Formula & System & Method & Remark & Standard redox potential (vs. SHE) [V] \\
\hline
the aqueous half-reaction [MoF3(OH)2(H2O)]⁻ + H⁺ + e⁻ ⇌ [MoF3(OH)(H2O)2]⁻ & - & PBE0-D3(BJ)/SMD//B3LYP-D4 with 12 explicit outer waters & the method's mean absolute error on like measurements is 0.19 V & 0.20 \\
aqueous half-reaction [MoF2(OH)2(H2O)2] + H⁺ + e⁻ ⇌ [MoF2(OH)(H2O)3] & - & PBE0-D3(BJ)/SMD//B3LYP-D4 with 12 explicit outer waters & the method's mean absolute error on like measurements is 0.19 V & 0.00 \\
aqueous half-reaction [SeO2(OH)2] + 2 H⁺ + 2 e⁻ ⇌ [SeO(OH)2] + H2O & - & PBE0-D3(BJ)/SMD//B3LYP-D4 with 12 explicit outer waters & the method's mean absolute error on like measurements is 0.19 V; a structure keeps a stray imaginary mode; a species often fell apart among outer waters & 1.03 \\
the aqueous half-reaction [Co(C3H4N2)(H2O)5]³⁺ + e⁻ ⇌ [Co(C3H4N2)(H2O)5]²⁺ & ligand, in any protonation state: imidazole & PBE0-D3(BJ)/SMD//B3LYP-D4 with no outer waters and a literature proton hydration energy & the same calculation in ωB97M-V/SMD missed its lab check; the method's mean absolute error on like measurements is 0.38 V; a ligand is largely a radical, so the oxidation state is only formal; a species may have a lower form & 2.24 \\
aqueous half-reaction [Ru(OH)3(H2O)3] + H⁺ + e⁻ ⇌ [Ru(OH)2(H2O)4] & - & ωB97M-V/SMD//B3LYP-D4 with no outer waters & this method missed its lab check; the method's mean absolute error on like measurements is 0.49 V & -0.26 \\
aqueous half-reaction [MoOF2(OH)3]²⁻ + H⁺ + e⁻ ⇌ [MoF2(OH)4]²⁻ & - & PBE0-D3(BJ)/SMD//B3LYP-D4 with no outer waters & the same calculation in ωB97M-V/SMD missed its lab check; the method's mean absolute error on like measurements is 0.38 V & -0.38 \\
aqueous half-reaction [AsO3(OH)]²⁻ + 2 H⁺ + 2 e⁻ ⇌ [AsO2(OH)]²⁻ + H2O & - & PBE0-D3(BJ)/SMD//B3LYP-D4 with no outer waters & the same calculation in ωB97M-V/SMD missed its lab check; the method's mean absolute error on like measurements is 0.38 V & 0.04 \\
aqueous half-reaction [Sb(OH)4(H2O)2]⁺ + 2 H⁺ + 2 e⁻ ⇌ [Sb(OH)2(H2O)2]⁺ + 2 H2O & - & ωB97M-V/SMD//B3LYP-D4 with no outer waters & this method missed its lab check; the method's mean absolute error on like measurements is 0.49 V & 0.86 \\
aqueous half-reaction [Ru(C4H4O6)(H2O)4]⁺ + e⁻ ⇌ [Ru(C4H4O6)(H2O)3] + H2O & ligand, in any protonation state: L-tartrate & LC-ωPBE-D3(BJ)/SMD//B3LYP-D4 with no outer waters and a literature proton hydration energy & the same calculation in ωB97M-V/SMD missed its lab check; the method's mean absolute error on like measurements is 0.44 V & 0.10 \\
aqueous half-reaction [Pt(OH)2(H2O)4]²⁺ + 2 e⁻ ⇌ [Pt(OH)2(H2O)2] + 2 H2O & - & ωB97M-V/SMD//B3LYP-D4 with 12 explicit outer waters plus a DLPNO-CCSD(T) correction found without them & the method's mean absolute error on like measurements is 0.09 V & 0.83 \\
aqueous half-reaction [Pt(OH)2(H2O)4]²⁺ + 2 H⁺ + 2 e⁻ ⇌ [Pt(H2O)4]²⁺ + 2 H2O & - & ωB97M-V/SMD//B3LYP-D4 with 12 explicit outer waters & the method's mean absolute error on like measurements is 0.19 V & 1.05 \\
half-cell reaction [SbCl(OH)5]⁻ + 2 H⁺ + 2 e⁻ ⇌ [SbCl(OH)3]⁻ + 2 H2O (aqueous) & - & ωB97M-V/SMD//B3LYP-D4 with 12 explicit outer waters & the method's mean absolute error on like measurements is 0.19 V & 0.59 \\
aqueous half-reaction [PtCl3(OH)3]²⁻ + 2 H⁺ + 2 e⁻ ⇌ [PtCl3(OH)]²⁻ + 2 H2O & - & ωB97M-V/C-PCM//B3LYP-D4 with no outer waters & the same calculation in ωB97M-V/SMD missed its lab check & 1.18 \\
aqueous half-reaction [CrO2F4]²⁻ + 3 H⁺ + 3 e⁻ ⇌ [CrF4(OH)(H2O)]²⁻ & - & PBE0-D3(BJ)/SMD//B3LYP-D4 with 12 explicit outer waters & the method's mean absolute error on like measurements is 0.19 V & 1.90 \\
aqueous half-reaction [V(H2O)6]³⁺ + e⁻ ⇌ [V(H2O)6]²⁺ & - & LC-ωPBE-D3(BJ)/SMD//B3LYP-D4 with no outer waters and a literature proton hydration energy & the same calculation in ωB97M-V/SMD missed its lab check; the method's mean absolute error on like measurements is 0.44 V & 0.66 \\
aqueous half-reaction [WO(OH)4(H2O)]⁻ + H⁺ + e⁻ ⇌ [W(OH)5(H2O)]⁻ & - & ωB97M-V/SMD//B3LYP-D4 with 12 explicit outer waters & the method's mean absolute error on like measurements is 0.19 V & -0.94 \\
aqueous half-reaction [RuO2F(OH)(H2O)] + H2O + 2 e⁻ ⇌ [RuF(OH)5]²⁻ & - & ωB97M-V/C-PCM//B3LYP-D4 with no outer waters and a literature proton hydration energy & the same calculation in ωB97M-V/SMD missed its lab check; a species may have a lower form & 0.80 \\
the aqueous half-reaction [Sn(OH)3(H2O)3]⁺ + 2 e⁻ ⇌ [Sn(OH)3]⁻ + 3 H2O & - & ωB97M-V/C-PCM//B3LYP-D4 with no outer waters and a literature proton hydration energy & the same calculation in ωB97M-V/SMD missed its lab check & 0.17 \\
aqueous half-reaction [VO2Cl(OH)]⁻ + H2O + H⁺ + e⁻ ⇌ [VOCl(OH)2(H2O)]⁻ & - & r2SCAN-D4/SMD//B3LYP-D4 with no outer waters & the same calculation in ωB97M-V/SMD missed its lab check; the method's mean absolute error on like measurements is 0.26 V & -0.09 \\
the aqueous half-reaction [Au(C2O4)(OH)(H2O)] + 2 e⁻ ⇌ [Au(C2O4)(OH)]²⁻ + H2O & ligand, in any protonation state: oxalate & LC-ωPBE-D3(BJ)/SMD//B3LYP-D4 with no outer waters and a literature proton hydration energy & the same calculation in ωB97M-V/SMD missed its lab check; the method's mean absolute error on like measurements is 0.44 V & 0.90 \\
aqueous half-reaction [Cu(H2O)6]³⁺ + e⁻ ⇌ [Cu(H2O)6]²⁺ & - & r2SCAN-D4/SMD//B3LYP-D4 with 12 explicit outer waters & the method's mean absolute error on like measurements is 0.30 V; a species often fell apart among outer waters & 1.73 \\
aqueous half-reaction [MoO2Cl(OH)2]²⁻ + H2O + H⁺ + e⁻ ⇌ [MoCl(OH)5]²⁻ & - & r2SCAN-D4/SMD//B3LYP-D4 with 12 explicit outer waters & the method's mean absolute error on like measurements is 0.30 V & -0.33 \\
aqueous half-reaction [Ru(OH)(H2O)5]²⁺ + H⁺ + e⁻ ⇌ [Ru(H2O)6]²⁺ & - & LC-ωPBE-D3(BJ)/SMD//B3LYP-D4 with no outer waters & the same calculation in ωB97M-V/SMD missed its lab check; the method's mean absolute error on like measurements is 0.44 V & 0.57 \\
aqueous half-reaction [Cu(OH)3(H2O)] + H2O + e⁻ ⇌ [Cu(OH)3(H2O)2]⁻ & - & ωB97M-V/SMD//B3LYP-D4 with 12 explicit outer waters & the method's mean absolute error on like measurements is 0.19 V & 1.80 \\